{"formula": "NbRu2IrO8", "sg": "Imm2", "case": "P = 2.5 GPa", "xc": "r2SCAN+D3(BJ)-ATM", "volume per atom [Å^3/atom]": 11}